DFT results

DFT-LDA run on ordered InSe₀.₅S₀.₅ (space group P-3m1) finished: ΔHf = -0.56 eV atom⁻¹
GGA-PBEsol run on zinc metasilicate (ZnSiO₃) (space group Ibam) finished: direction-averaged hole mass mh (harmonic mean) = 1.577 m₀
GGA-PBE run on ordered Ge₀.₇₅Si₀.₂₅O₂ (space group C2/m), ε_[001] = -1%, uniaxial finished: direction-averaged hole mass mh (harmonic mean) = 1.353 m₀, strain energy = 0.621 meV atom⁻¹, applied uniaxial stress (σ > 0 for tension) = -2.067 GPa
GGA-PBEsol run on alpha-lithium aluminate, ε_biax = +1.5% in the (0001) plane finished: softest optical mode frequency at q = 0 (negative if unstable) = 243.4 1/cm, ε∞ (isotropic average) = 3.139, orientationally averaged refractive index in the long-wavelength limit = 1.772, ne − no = -0.065 [lab value: unstrained LiAlO2 (phase not stated): refractive index 1.606 (at 589 nm, along c)]
PBE+D3(BJ) run on ordered Sn₀.₅Ge₀.₅Sb₂Te₄ (space group Cm) finished: shortest Sn nearest-neighbour distance = 2.977 angstrom, longest Sn–neighbour distance in the first coordination sphere = 3.292 angstrom
PBE+D3 run on ordered Al₀.₅Ga₀.₅As (space group P4/mmm) finished: elastic stiffness coefficient c13 = 41.91 GPa, elastic stiffness coefficient c33 = 153.2 GPa, elastic stiffness coefficient c44 = 8.52 GPa, isotropic Poisson ratio (VRH) = 0.372
revPBE run on ZnBi₂Te₄, 2D form, +3.6% in-plane biaxial strain finished: IP = 5.28 eV
HSE06@PBE run on zinc tungstate (ZnWO₄) (space group I4₁/a) finished: calculated bandgap energy = 3.78 eV